First-principles data

compound; space group; method; atomic volume [A^3/atom]
MgSnO2; I4mm; SevenNet-0+D3(BJ) (machine-learned potential); 17